Calculated properties

With HSE06-D3(BJ)//r2SCAN+rVV10 with a CCSD(T) cluster correction, we obtain for the etch step (*O)3Ti(OH) + HF(g) → (*O)3TiF + H2O(g) (HF replacing OH; Ti in place of the reacting Si atom) on α-cristobalite SiO2(101) at a single-silanol coverage of 4.9 groups/nm² (in-plane cell area of 1.63 nm²) (remark: not checked against measurements) a reaction energy ΔEr (free reactants → free products) of -0.36 eV, a relative energy of the adsorbed product state (separated reactants = 0) of -1.05 eV and a desorption energy of the gas-phase product of 0.69 eV.
Calculations on *CH2CO + *O → *CHCO + *OH on Ru(10-11) with r2SCAN+rVV10//rev-vdW-DF2 (remark: not checked against measurements) yield a reaction energy E_rxn, non-interacting separate adsorbates of 0.27 eV.
With r2SCAN+rVV10//rev-vdW-DF2, we obtain for the elementary step CH3C(CH)O* + * → CH3C(C)O* + H* on Mo(110) (remark: not checked against measurements) a reaction energy E_rxn, non-interacting separate adsorbates of -0.37 eV.
Calculations on the reaction [S]* + HfCpCl3 → Cl* + [S]Hf(C5H5)Cl2* (HfCpCl3 = trichloro(cyclopentadienyl)hafnium) at a full inhibitor layer of butanethiol (bound by BuSH → C4H9* + S* + ½ H2; 2.7 per nm²) on clean W(110) surface (supercell area of 1.48 nm²) with rev-vdW-DF2//r2SCAN+rVV10 (remark: not checked against measurements) yield an energy of the adsorbed products relative to the separated reactants of -0.24 eV.